DFT results

When the Al$_{Hf}$–Ta$_{Hf}$ center in o-HfO$_2$ in Pca2$_1$ (charge +1, spin 1/2, about C1 symmetry, nucleus: Hf with 7 O at 2.04 to 2.26 Å, 3.68 Å from the atom with the most spin) is calculated with r2SCAN on HSE06 geometries (remark: the electron may be partly the host's own; the isotropic part lacks core polarization), the isotropic component of the ¹⁷⁷Hf hyperfine tensor is -7.26 MHz and the dipolar ¹⁷⁷Hf hyperfine coupling constant T (A∥ = a$_{iso}$ + 2T) is 0.17 MHz. We ran DD-PBE0 on HSE06 geometries on the N$_{O}$–Ta$_{Hf}$ center in ordered Hf$_{0.5}$Zr$_{0.5}$O$_2$ in Pc (polar orthorhombic phase, Hf and Zr in alternate (001) planes, charge +1, spin 1/2, on the O site with 2 Hf and 1 Zr at a mean 2.11 Å, about C1 symmetry, nucleus: Hf with 6 O at 2.03 to 2.24 Å and 1 N at 2.25 Å, 2.25 Å from the atom with the most spin) (remark: hardly checked against measurements for such a metal; this charge is never the stable one; the isotropic part lacks core polarization) and found that its isotropic component of the ¹⁷⁷Hf hyperfine tensor is -15.1 MHz and its dipolar ¹⁷⁷Hf hyperfine coupling constant T (A∥ = a$_{iso}$ + 2T) is -0.57 MHz.